DFT results

CuAlF5 [Immm, orthorhombic] | PBEsol | V/N: 11.4 Å³/atom
PbZnO2 [Pnma, orthorhombic], under 8 GPa pressure | HSE06 | calculated E_gap: 2.59 eV
In3YSb2S6 [Cm, monoclinic] | PBEsol | hole effective mass (harmonic mean over directions): 0.315 m0 | G_Hill: 16.72 GPa | Young's modulus E in the Hill approximation: 42.92 GPa | Poisson's ratio from the Hill-averaged bulk and shear moduli: 0.284 | speed of sound (longitudinal, polycrystalline): 3.381 km s⁻¹
Ag2BiGaTe4 [I-4, tetragonal] | r²SCAN+D3(BJ) | hole effective mass (harmonic mean over directions): 0.492 m0
Al3As2Sb [I-4m2, tetragonal], -1.5% (001) biaxial strain | r²SCAN | a-axis length: 4.074 Å | unit-cell parameter c: 17.76 Å | calculated density: 3.971 g cm⁻³ | mean nearest-neighbor separation: 2.496 Å | shortest Al–X distance (X in the first shell): 2.471 Å | maximum first-shell Al–neighbour separation r_max: 2.614 Å
CaMg2P2 [P-3m1] | DD-PBE0 | calculated Eg (direct): 3.123 eV
TaV3In2C2 [P3m1, trigonal] | PBEsol | V/N: 13.6 Å³/atom
AlN [P42/mnm] | HISS | calculated E_gap: 6.23 eV [lab value: AlN (P63mc): band gap = 6.28 eV]